Task: estimate the HSE06 hybrid DFT result for calcium in an interstitial position (Ca$_{\mathrm{i}}$) in β-Ga$_{2}$O$_{3}$ (in the lowest form on its migration path) (remark: a rival form or path lies close; not checked against measurements).
Answer: relaxation volume of the defect with charge +2, electron chemical potential at the VBM 19.0 Å3 and relaxation volume (charge state +2, electron reservoir at the CBM) 33.8 Å3

Task: estimate the HSE06 hybrid DFT result for interstitial H in monoclinic HfO2 (P21/c) (in its lowest form at each charge) (remark: not checked against measurements).
Answer: relaxation volume of the defect with charge -1, electron chemical potential at the VBM 3.0 Å3, relaxation volume (charge state -1, electron reservoir at the CBM) 3.0 Å3, formation energy shift per percent of tensile biaxial (001) strain, q = -1, at E$_{F}$ = E$_{V}$ -98 meV/% and first derivative of the defect formation energy with respect to tensile strain, [100] uniaxial stress, q = -1, Fermi level pinned at the top of the valence band -83 meV/%